amorphous In-Zn mixed oxide with a molar In-to-Zn ratio of 5:1, O atom (bonded to 3 In and 1 Zn; 2.95 Å from the defect) at an O vacancy holding two H (charge 0; as two H on metals; the missing O was bonded to 2 In and 1 Zn; nearest metals Zn at 2.0 Å, In at 2.2 Å, In at 2.5 Å, Zn at 2.7 Å and In at 3.5 Å)
functional: HSE06 on r2SCAN geometries
remark: such values missed their lab check; a learned potential made the glass; includes a lasting rearrangement of the glass
quadrupole coupling C_Q of ¹⁷O: -3.34 MHz